Calculated properties

1. monoclinic AgCd2AlSe4 (Cm, No. 8), under uniaxial strain of +1.5% in the [100] direction: DFT (r2SCAN) theoretical energy band gap 0.7 eV